Simulation summary

tetragonal ZrAuAl2 intermetallic in P4/mmm, neutral Al antisite on the Au site, supercell size: 32 atoms | PBEsol | N(E) within ~0.4 eV of EF 0.369 states/eV per atom
monoclinic gadolinium cobalt carbide (GdCoC2) in Cc | r2SCAN | N(E) within ~0.4 eV of EF 0.296 states/eV per atom | spin polarisation in the vicinity of the Fermi level 20.93 % | largest local magnetic moment (spin contribution) 7.017 Bohr magnetons
orthorhombic Co5Ga6 intermetallic in Immm | r2SCAN | unit-cell parameter a 4.016 angstrom | unit-cell edge length b 5.576 angstrom | lattice parameter c 12.04 angstrom | density 8.786 g/cm³ | average nearest-neighbour interatomic distance 2.431 angstrom | average distance from Ga to its 12 nearest neighbors 2.615 angstrom
orthorhombic Al6PAs5 in C222, neutral Al vacancy (next to 4 As), 48 atoms per supercell, pure elements as reference | HSE06 | formation enthalpy 4.79 eV
trigonal PbVAsO6 in P312 | SevenNet-0 (machine-learned potential) | second-order elastic constant C44 29.15 GPa | Poisson's ratio from the Hill-averaged bulk and shear moduli 0.340 | polycrystalline P-wave velocity 4.900 km s⁻¹ | transverse acoustic velocity vT in polycrystalline form 2.415 km s⁻¹ | Debye characteristic temperature from elastic data 339.8 K
tetragonal CaNbPd6 intermetallic in P4/mmm, neutral Pd vacancy (next to 4 Nb and 8 Pd), supercell size: 32 atoms | r2SCAN | average outward relaxation of the first-neighbor shell around the defect -0.063 angstrom | maximum change in position of a host atom 0.099 angstrom
monoclinic Ti4TaAl5 intermetallic in P2/m, neutral Ta antisite on the Ti site (next to 8 Al and 4 Ti), supercell size: 30 atoms | HSE12 | N(E) within ~0.4 eV of EF 0.426 states/eV per atom
tetragonal titanium palladium sulfide (Ti4PdS8) in I-4m2 | HSE06 (remark: doubtful: it includes the strain energy of another functional's geometry) | enthalpy of formation -1.30 eV/atom
rhombohedral barium zirconium phosphide (BaZrP2) in R-3m, (11-20) face, 7.8 Å thick film | HSE06 | theoretical smallest direct gap 0.889 eV
NdO2 in C2/m | HSE06 | theoretical electronic band gap 4.80 eV
tetragonal Cr2Fe5 intermetallic in I4/mmm, (101) face, 8.4 Å thick film | r2SCAN (remark: doubtful) | net magnetization 2.12 μB per atom
monoclinic rhodium silver telluride (RhAgTe4) in P2/m, neutral Te vacancy (3-fold site), supercell size: 24 atoms | r2SCAN | average outward relaxation of the first-neighbor shell around the defect 0.036 angstrom | maximum change in position of a host atom 0.124 angstrom
La6RhCo2 in P-31m, (11-20) surface, 3.5 Å film | HISS (remark: doubtful: it includes the strain energy of another functional's geometry) | surface energy 0.89 J m⁻²
rhombohedral zirconium niobium nitride (Zr3NbN4) in R-3m | r2SCAN | unit-cell parameter a 3.212 angstrom | lattice parameter c 31.43 angstrom | density 7.497 g/cm³ | average nearest-neighbour interatomic distance 2.264 angstrom | closest atom–atom distance 2.242 angstrom
Sr4ZnIn, (110) film, about 8 Å thick, with Cd for the outermost In | PBEsol | N(E) within ~0.2 eV of EF 0.877 states/eV per atom
orthorhombic H2NiC2N4 in Pnnm, substitutional Ga on the Ni site, site fraction 1/4 | DD-RSH-CAM (remark: doubtful) | theoretical width of the largest electronic gap close to EF 3.001 eV
monoclinic rubidium magnesium manganese chloride (RbMgMnCl6) in C2, (100) face, 9.8 Å thick film | HSE06 | ionization potential 7.92 eV
orthorhombic calcium manganese carbide (CaMn2C2) in Fddd | PBEsol | V/N 11.3 Å3/atom
rhombohedral lithium lanthanum iron oxide (LiLa2FeO6) in R-3, substitutional Au on the Li site, site fraction 1/4 | r2SCAN (remark: not the ground state) | total spin moment per cell 14 Bohr magnetons | largest local magnetic moment (spin contribution) 3.126 Bohr magnetons
orthorhombic GaAlBN3 in Cmc21, neutral N vacancy (site 1 of 3), 24 atoms per supercell, pure elements as reference | r2SCAN+D3(BJ)-ATM | formation enthalpy 5.11 eV
monoclinic FrAgSnCl4F2 in C2 | PBEsol | enthalpy of formation -1.54 eV/atom
BaBiBS4 in P-1, In substituting for B, 1 in 6 | LDA (remark: doubtful: it includes the strain energy of another functional's geometry) | substitution energy E_sub 0.97 eV
orthorhombic TlPS3(110) in Immm, 5.1 Å thick film | HSE06 | theoretical electronic band gap 3.01 eV
trigonal hafnium tantalum niobium nitride (HfTaNbN3) in P3m1, neutral interstitial O atom, 48 atoms per supercell, pure elements as reference | MACE-MPA-0 (machine-learned potential) | formation enthalpy 0.44 eV
orthorhombic cesium silver copper oxide (Cs2AgCuO4) in Amm2, neutral Cs vacancy (6-fold site), supercell size: 32 atoms | r2SCAN | theoretical width of the largest electronic gap close to EF 1.303 eV | theoretical ε(lowest unoccupied) − ε(highest occupied) 0.000 eV
monoclinic barium indium oxide (Ba2In2O5) in C2/m, (001) face, 5.9 Å thick film | HISS | ionization potential 6.46 eV
trigonal tungsten titanium oxide (WTi2O6) in P-31m, (10-10) face, 17.2 Å thick film | HSE06 (remark: doubtful: it includes the strain energy of another functional's geometry) | surface energy 1.14 J m⁻²
WTe2 in P-6m2 | HISS+SOC | theoretical smallest direct gap 1.018 eV
AuCu in Pm-3m, Zr substituting for Au, 1 in 16 | r2SCAN+SOC | N(E) within ~0.4 eV of EF 0.294 states/eV per atom
tetragonal MoIr5Al4 intermetallic in P4/mmm, neutral Al antisite on the Mo site, 40 atoms per supercell, pure elements as reference | r2SCAN | formation enthalpy -0.16 eV
tetragonal Ca2Mg5Y intermetallic in I4/mmm | PBEsol | N(E) within ~0.4 eV of EF 0.715 states/eV per atom
MoCr3Rh4 in I4/mmm | SevenNet-l3i5 (machine-learned potential) (remark: not the ground state) | enthalpy of formation -0.14 eV/atom